DFT results

CoNiH2 in R-3m, double counting: fixed, kelvin: 600 by PBEsol+DMFT at 600 K with a fixed double counting, paramagnetic → paramagnet's gap by DMFT 0.0 eV, mass enhancement by DMFT 1.9, electronic heat capacity coefficient γ by DMFT, per formula unit 16.7 mJ/(mol K²), paramagnet's largest lasting local moment along one axis by DMFT 0.6 μB, largest instantaneous local moment along one axis by DMFT 1.51 μB
MoMn3B4 in Pm, #6, double counting: fixed, kelvin: 600 by PBEsol+DMFT at 600 K with a fixed double counting, paramagnetic → paramagnet's gap by DMFT 0.0 eV, paramagnet's largest lasting local moment along one axis by DMFT 1.8 μB, largest instantaneous local moment along one axis by DMFT 2.57 μB
Co2ZrIn in Fm-3m, double counting: fixed, kelvin: 600 by PBEsol+DMFT at 600 K with a fixed double counting, paramagnetic → paramagnet's gap by DMFT 0.0 eV, mass enhancement by DMFT 2.1, electronic heat capacity coefficient γ by DMFT, per formula unit 34.9 mJ/(mol K²), paramagnet's largest lasting local moment along one axis by DMFT 0.5 μB, largest instantaneous local moment along one axis by DMFT 1.49 μB
Zr3Co5CuSn3 in P3m1, #156, double counting: fixed, kelvin: 600 by PBEsol+DMFT at 600 K with a fixed double counting, paramagnetic → paramagnet's gap by DMFT 0.0 eV, mass enhancement by DMFT 2.2, electronic heat capacity coefficient γ by DMFT, per formula unit 73.7 mJ/(mol K²), paramagnet's largest lasting local moment along one axis by DMFT 0.7 μB, largest instantaneous local moment along one axis by DMFT 1.50 μB